DFT results

crystal	symmetry	method	result
lanthanum beryllate	C2/c	an optimally tuned hybrid (PBE-based)	SR exact-exchange weight from optimal tuning 26.3 %; quadratic spread of the Wannier function used to tune the functional 1.40 Å²
Ti6Pb2O	P-3m1	r2SCAN	density 7.97 g/cm³; formation energy with respect to competing phases -4 meV/atom; cohesive energy 4.83 eV per atom; DOS at the Fermi level 0.77 per eV per atom
Cd(C6H4N5)2·2H2O	P21/c	r2SCAN+rVV10	G-modulus 11 GPa; elastic modulus 29 GPa
Ti8O13	R-3	r2SCAN	ε_elec from r2SCAN 23.71